crystal; symmetry; functional; electron effective mass [m_e]
SrCaNBr; P-3m1; PBEsol; 0.74